Calculated properties

yttrium nickelate (121) (Pnma, No. 62), outermost layer 4 O, subsurface O by r²SCAN -> surface energy γ 1.45 J/m²
(La0.65Bi0.35)2Sn2O7 (Fd-3m, No. 227), random solid solution by r²SCAN (remark: The cell didn't keep the structure that is given, since the atoms of one kind of site moved 0.21 Å together, so its values are those of a distorted form) -> volume per atom 14.0 A^3/atom
palladium selenite (P21/m, No. 11), oxygen-site vacancy, Wyck. 4f, x/a = 0.3, y/b = 0.54, z/c = 0.29 by DD-RSH-CAM -> (0/1-) level relative to the valence band maximum 3.73 eV, (0/1-) level's depth below the conduction band minimum 0.75 eV
Cu2CdSiSe4 (Pmn21), In on Cd's site by r2SCAN with HSE06 band edges -> zero-phonon transition energy for hole capture by the q = 0 defect 1.34 eV, relaxation energy E_rel (hole capture, initial charge 0) 0.35 eV, mean phonon energy ħω for hole capture at q = 0 22 meV, lower bound on the Huang–Rhys factor S for hole capture in charge state 0 15.8, ΔEb (classical, nonradiative hole capture, q = 0) 0.68 eV, photoluminescence peak energy for radiative recombination of a valence-band hole with the defect in charge state 0 0.98 eV
Ba4 Ir3 O12 Ta1 (10-14) (R-3m, No. 166), outermost layer a half-occupied layer of Ba2O2, subsurface Ir by r²SCAN -> displacement of surface oxygen atoms away from the middle of the slab 0.07 Å, displacement of surface barium atoms away from the middle of the slab -0.28 Å
D023 MnPd3 (I4/mmm, No. 139), dilute-limit Fe incorporation by r²SCAN (remark: it replaces Mn) -> ΔH_sol at saturation 0.08 eV, volume change ΔV -2.0 Å³ per solute atom, impurity magnetic moment 3.6 μ_B
vacancy-ordered double perovskite rubidium hexabromotitanate(IV), (110) face, outermost layer 2 Br, subsurface Rb2TiBr2, from the bulk band edges by r2SCAN+rVV10 -> IP 6.70 eV
Co1 Ni1 Si4 (P4/mmm, No. 123), neutral silicon-site vacancy, Si-rich conditions by r²SCAN -> formation energy 2.17 eV
HgZnS2 (Pmn21), S on Zn's site by r2SCAN with HSE06 band edges -> zero-phonon line for electron capture in charge state +1 1.02 eV, Franck–Condon relaxation energy on electron trapping by the +1 charge state 0.48 eV, mean phonon energy ħω for electron capture at q = +1 22 meV, lower bound on the Huang–Rhys factor S for electron capture in charge state +1 21.3, classical electron capture barrier for charge state +1 0.15 eV, luminescence band maximum for radiative capture of an electron by the defect with charge +1 0.54 eV
ordered Hf0.5Ti0.5N (P4/mmm, No. 123), dilute-limit Si incorporation by r²SCAN (remark: it replaces Ti) -> ΔH_sol at saturation 2.67 eV, volume change ΔV -0.9 Å³ per solute atom
Ca3 O7 Sn2 (110) (Cmc21, No. 36), outermost layer O (out of CaO), subsurface Ca (out of CaO) and SnO2 by r²SCAN -> calculated electronic band gap of the surface 2.74 eV
iridium diphosphide (010) (P21/c, No. 14), outermost layer P, subsurface Ir by r²SCAN -> displacement of surface phosphorus atoms away from the middle of the slab 0.01 Å
rhombohedral lanthanum aluminate, substitutional calcium impurity at the lanthanum site adjacent to a lanthanum-site vacancy by PBE0 (remark: the host may rearrange around Ca_La–v_La(0)) -> binding energy Eb for Ca_La^0 + V_La^0 ⇌ (Ca_La-V_La)^0 (positive means attraction) 1.27 eV
Ca1 P2 Sn2 (R-3m, No. 166) by r2SCAN+rVV10 -> density of states at the Fermi level with spin-orbit coupling 0.08 per eV per atom
baddeleyite-type hafnium oxide, substitutional nitrogen impurity at the oxygen site adjacent to a substitutional silicon impurity at the hafnium site by HSE (remark: N_O–Si_Hf(+4) has rearranged away from the named sites) -> binding energy Eb for N_O^4+ + Si_Hf^0 ⇌ (N_O-Si_Hf)^4+ (positive means attraction) 2.54 eV
ordered Cd0.25Zn0.75Te (P-43m, No. 215), native zinc interstitial, under the most favorable growth conditions for the defect by r2SCAN+rVV10 with HSE06 band edges -> formation energy ΔEf with the Fermi level at the center of the bandgap 2.06 eV